Formula	Symmetry	Functional	Remark	Result
InAl3PSb3	R3m	DFT-PBEsol	without LO-TO splitting	highest zone-center phonon 417 cm-1
SnGe2SiO8	C2/m	MS-PBEl	doubtful: it includes the strain energy of another functional's geometry	formation energy -1.78 eV/atom